1. triclinic C13H4O2S5 (space group #2): r2SCAN+rVV10 shifted to the HSE06 gap long-wavelength refractive index 2.19, high-frequency dielectric constant ε_∞ 4.79, refractive index at 589 nm 2.37, Δn (long-wavelength limit) 0.538, birefringence at 589 nm 0.757, direct absorption edge (α = 1 μm⁻¹) 1.65 eV
2. monoclinic C4H16In2N2S7Sb2 (space group #15): HSE06 calculated band-gap energy 3.7 eV
3. K2LiLuAs2 (space group Ibam): r2SCAN+rVV10 electric field gradient V_zz at As 7.82 ×10²¹ V/m², asymmetry parameter of the electric field gradient at As 0.27, As NQCC (absolute value) 58.8 MHz, As NQR frequency ν_NQR (highest line) 29.8 MHz
4. trigonal Cs3Ag2CdBr9 (space group #164): r2SCAN+rVV10 hyperbolic window width 0.00 eV, average imaginary part of the interband relative permittivity (800–2500 nm) 6.3
5. cubic SrCa3Au (space group #221): r2SCAN average imaginary part of the interband relative permittivity (800–2500 nm) 26
6. monoclinic CaHf(PO4)2 (space group #12): r2SCAN compression modulus 73 GPa
7. Y3Zn4In2 (space group C2/m): r2SCAN shear modulus G 47.3 GPa, modulus of elasticity in tension 116 GPa, Poisson's ratio 0.23, density ρ 6.44 g/cm^3, bulk modulus B 70.0 GPa, elastic anisotropy index Aᵁ 0.50
8. orthorhombic LaBiSe3 (space group #62): HSE06 calculated minimum direct energy gap 1.76 eV, calculated energy gap including spin-orbit interaction 1.27 eV, calculated smallest same-k valence-to-conduction gap with SOC 1.30 eV